First-principles data

When H_i near the Al₂O₃/Al₀.₂₅Ga₀.₇₅N(0001) interface (4.6 Å into the amorphous Al2O3 from interface 2, the N face, (000-1), of Al0.25Ga0.75N against Al2O3, bonded to 1 O at charge +1, bonded to 1 Al at charge -1) is calculated with DFT-HSE06 (remark: one site in one model; a metastable level; this method missed its lab check; includes rebonding), the vertical level above valence band of Al0.25Ga0.75N (charge 0 to -1) is 3.59 eV, the relaxation energy after the vertical transition (charge 0 to -1) is 2.15 eV and the mass-weighted displacement ΔQ between the charge states (0/-1) is 3.0 amu^½ Å.